First-principles data

Calculations on an In atom (bonded to 4 O and 1 H; to 5 O without the defect; 1.97 Å from the defect) at interstitial H (charge -1; as H on metal; nearest metals Zn at 1.8 Å, In at 2.0 Å, Ga at 2.8 Å, Ga at 3.1 Å and In at 3.2 Å) in amorphous InGaZnO4 with LAK on r2SCAN geometries (remark: such values missed their lab check, which had only other elements; a learned potential made the glass; usually not the lowest form at this charge) yield a C_Q (e²qQ/h) of ¹¹⁵In of -195 MHz.
Calculations on β-phase Ga₂O₃ (C2/m) at a doping level of 3.2×10²¹ cm⁻³ (Tl substituting for 8.33% of the Ga atoms) (periodic array of neutral dopants, site beside 6 O, at the undoped r2SCAN lattice, site symmetry m, no spin-orbit coupling) with r2SCAN meta-GGA (remark: not checked against measurements) yield an Ω_cell × rms electron–dopant matrix element Mkk′ for k and k′ 0.87 Å⁻¹ apart at 1.74 eV from the band edge of 120 eV Å³.
With r2SCAN+rVV10, we obtain for the etch step (*Si)GeH3 + H2O(g) → *SiH + GeH3(OH)(g) (H2O breaking the last Ge-Si back bond) on H-Si(111) surface with each top Si atom singly terminated (1.15 nm² cell) (remark: so low a frequency is only rough) a lower limit for the imaginary reaction-coordinate frequency of the activated complex of 142 cm^-1.
Calculations on As6 Mg4 Rh7 (Im3̄m) (r2SCAN structure) with HSE06 + Boltzmann transport with a constant mean free path (remark: not checked against measurements) yield a Δρ⊥/ρ0 (orbital, averaged over three axes, Bλ = 100 T·nm) of 1.8 %, a Δρ⊥/ρ0 (orbital, averaged over three axes, Bλ = 1000 T·nm) of 36 %, a longitudinal orbital magnetoresistance Δρ/ρ at Bℓ = 100 T nm, averaged over three axes of 0.78 % and a longitudinal orbital magnetoresistance Δρ/ρ at Bℓ = 1000 T nm, averaged over three axes of 16 %.
Calculations on Sb substituting for Pb in O6 Pb2 Ti1 Zr1 (R3m) (on the 3a site with 9 O neighbours at a mean 2.77 Å) with r2SCAN with HSE06 band edges (remark: this method missed its lab check on levels) yield an E_ZPL (electron capture, initial charge +3) of 2.89 eV, a relaxation energy for electron capture in charge state +3 of 1.90 eV, an average phonon energy for electron capture in charge state +3 of 46 meV, a classical CC-diagram barrier to nonradiative electron trapping by a defect of charge +3 of 0.13 eV and a 300 K emission peak width (FWHM) for capture of a CBM electron by the +3 charge state of 0.82 eV.
With HSE06 on r2SCAN geometries, we obtain for an O atom (bonded to 2 Ga and 2 Zn; 3.67 Å from the defect) at an O vacancy (charge 0; the missing O was bonded to 2 Ga and 2 Zn; nearest metals Zn at 1.7 Å, Ga at 1.8 Å, Ga at 1.8 Å, Zn at 2.6 Å and Zn at 3.1 Å) in amorphous Ga-Zn-O with Ga:Zn = 1:1 (remark: such values missed their lab check; a learned potential made the glass) a C_Q(¹⁷O) of -3.37 MHz.
Calculations on the reaction CH3CH2CH2* → CH3CH2CH* + H* on Mo/N-terminated β-Mo2N(001) with harmonic transition-state theory on optB88-vdW//rev-vdW-DF2 (remark: the same calculation in rev-vdW-DF2 missed its lab check on barriers) yield a log10 k_fwd (s⁻¹) at 200 °C of 7.3, a log10 k_fwd (s⁻¹) at 300 °C of 8.3, a log10 k_fwd (s⁻¹) at 400 °C of 8.9 and a 300 °C reverse rate constant per site at unit coverages, log10(k/s⁻¹) of 6.2.
Calculations on the gas-phase silylation Rh(CH2CHCHCH2)Cp + SiH4 → Rh(CH2CHCHCH2)(SiH3) + CpH with ωB97M-V//ωB97X-D3(BJ) (remark: not checked against measurements) yield an enthalpy change from reactants to products at 298 K of 183.8 kJ/mol, a ΔG of reaction at 100 °C and 1 bar of 164.7 kJ/mol, a ΔG of reaction at 200 °C and 1 bar of 159.4 kJ/mol, a ΔG of reaction at 300 °C and 1 bar of 154.0 kJ/mol and a ΔG of reaction at 400 °C and 1 bar of 148.5 kJ/mol.
Calculations on the removal of SH from gaseous ZrH₃(SH) to leave ZrH₃ with CCSD(T)//ωB97X-D3(BJ) (remark: not checked against measurements) yield a D_0 of 4.06 eV.
With PBEsol ΔSCF on r2SCAN+rVV10 geometries, we obtain for an N atom (in C8H25N4Sn; bonded to 2 C and Sn; accepting an H bond from O) of reacted Sn(NMe2)4 (turned into C8H25N4Sn (with H from the slab, on O)) on a-SiO₂ functionalized with OH at 4.1 groups/nm² (coverage 0.69 per nm²) (remark: not checked against measurements; one small patch, and a learned potential made the glass; the surface is metastable, as it has a lower form; other products may be lower) a N 1s binding energy shift with respect to N bound to 2 C and one Sn in gas-phase TDMASn of 0.94 eV.
Calculations on polar orthorhombic (Pca21) ZrO2 with Ga on 6.25% of the cation sites and compensating vacancies on 1.56% of the O sites ((001) film at -3% biaxial strain, one quasi-random Zr30Ga2O63 cell, single domain, axis 1 the long one and 3 along the polarization as counted from fluorite) with DFT (PBEsol) (remark: not checked against measurements; functionals disagree widely) yield an effective thin-film piezoelectric coefficient d33,f (substrate-clamped, along the surface normal) of 0.08 pm/V.
With rev-vdW-DF2, we obtain for a bilayer of α-In2Se3 (fourfold side up) on α-In2Se3 (fourfold side down) in AbBcA AcBbA stacking (at +2% biaxial strain, sites lettered from the bottom, anions in capitals) (remark: not checked against measurements; sensitive to the choice of valence shells) a total energy minus that of the AbBcA BaCcB-stacked structure of 123.65 meV per unit cell and an interlayer gap Δz between the interfacial atomic planes of 3.819 angstrom.
Calculations on the dissociative attachment process e + TaO₂ → O + TaO⁻ in the gas phase with CCSD(T)//ωB97X-D3(BJ) (remark: not checked against measurements) yield a thermodynamic threshold (T = 0 K) of 5.79 eV.
Calculations on an isolated pair of neutral Zr and I atoms (lowest electronic state found, spin-unrestricted) with scalar-relativistic Hartree-Fock (remark: unlike r2SCAN's) yield a net number of unpaired electrons at 0.5 Å of 7, a net number of unpaired electrons at 1.2 Å of 3, a net number of unpaired electrons at 1.3 Å of 5, a net number of unpaired electrons at 1.4 Å of 5 and a net number of unpaired electrons at 2.2 Å of 3.
With rev-vdW-DF2, we obtain for the band of the rock of NH2 bonded to Si (7 modes per cell) at the reacting site before the step N-H* + MoCl5 → N-MoCl4* + HCl on (0001)-oriented β-Si₃N₄ with 6.0 NH₂ and 6.0 NH surface species per nm² (1.5 nm² cell) (remark: not checked against measurements) an IR intensity per cell from the dynamic dipole normal to the surface of 4.8 km/mol.
With HSE06 hybrid DFT, we obtain for Na1 Pd3 Si2 (Imm2) (r2SCAN structure, axes c < a < b) a ballistic-limit conductance per cross-sectional area, current crossing the (111) plane of 0.240 ×10¹⁵ S/m².